DFT results

Ag2ZnSiTeS3 [Cm] by Boltzmann equation in r²SCAN -> share of the lattice thermal conductivity that is tunnelling between modes in r2SCAN at 300 K 13.34 %, ratio of the best direction's lattice thermal conductivity to the worst's at 300 K by the Boltzmann equation in r2SCAN 1.53, lattice thermal conductivity in its worst direction at 300 K by the Boltzmann equation in r2SCAN 0.72 W/(m K), mean width of the phonons, as a share of their frequency, in r2SCAN at 300 K 4.8 %, mean lattice thermal conductivity at 300 K by the Boltzmann equation in r2SCAN 0.91 W/(m K)
NdSiBr [P-3m1] by hybrid DFT (HSE06) -> energy of formation -1.39 eV per atom